r²SCAN run on Y₃Pd₂PtIn₃ [P6̄2m, hexagonal] finished: interband ε2 (0.5 eV) = 36, interband ε2 (0.75 eV) = 28, interband ε2 (1 eV) = 27, interband ε2 (1.25 eV) = 27, interband ε2 (1.5 eV) = 17, interband ε2 (2 eV) = 17